* N₂H₄* → 2 NH₂* on F-precovered Rh(111) (11.9 F/nm²), lateral cell area: 1.01 nm²: optB88-vdW//rev-vdW-DF2 (remark: the same calculation in rev-vdW-DF2 missed its lab check on clean surfaces' barriers; any barrier to entering the layer is left out) transition-state level on the energy profile, with the gas-phase reactant as zero -1.08 eV
* elementary step CH₃CH₂I* ⟶ C₂H₅* + I* on a Ru(0001) surface precovered with 4-isopropyltoluene at 0.6 nm⁻², 1.59 nm² cell, cymene: p-cymene: RPBE//rev-vdW-DF2 (remark: any barrier to entering the layer is left out) transition-state level on the energy profile, with the gas-phase reactant as zero 0.32 eV